Calculated properties

compound & space group & system & theory & remark & Fermi velocity averaged over the Fermi surface [×10⁵ m/s] \\
\hline
Pd$_5$As & C2/m & r2SCAN-relaxed structure, a < b < c & LAK & - & 4.25 \\
ZrB12 & Fm-3m & r2SCAN structure & LAK & - & 11.9 \\
cubic Laves phase Ni$_2$Zr & - & r2SCAN-relaxed structure & r²SCAN & the lattice has imaginary phonons at 295 K in one or more functionals & 2.69 \\
HfWSi & Pnma & r2SCAN structure, axes b < a < c & GGA-PBEsol & - & 4.32 \\
Zr$_5$Sb$_3$As & P6$_3$/mcm & r2SCAN-relaxed structure & GGA-PBEsol & - & 3.62 \\
NiAs-type PtSb & P63/mmc & r2SCAN structure & GGA-PBEsol & - & 8.88 \\
Ru$_2$MgSc$_3$ & P4/mmm & r2SCAN-relaxed structure & HSE & - & 5.89 \\
HfGeTe & P4/nmm & r2SCAN-relaxed structure & HSE & - & 9.24 \\
Ta$_2$B & I4/mcm & r2SCAN-relaxed structure & GGA-PBEsol & the lattice has imaginary phonons at 295 K in one or more functionals & 5.02 \\
AuTi$_3$H$_3$ & Pm$\bar{3}$n & r2SCAN-relaxed structure & LAK & - & 3.89 \\
Os$_2$La & P6$_3$/mmc & r2SCAN-relaxed structure & GGA-PBEsol & - & 3.32 \\
CdTi$_2$ & I4/mmm & r2SCAN-relaxed structure & r2SCAN + SOC & - & 4.22 \\
La$_3$Li$_4$Ge$_4$ & Immm & r2SCAN-relaxed structure, a < b < c & LAK & - & 4.57 \\
V3B2 & P4/mbm & r2SCAN structure & LAK & - & 4.73 \\
damiaoite (In$_2$Pt) & - & r2SCAN-relaxed structure & r²SCAN & - & 12.3 \\
SnTi$_2$C MAX phase & - & r2SCAN-relaxed structure & r2SCAN + SOC & - & 5.68 \\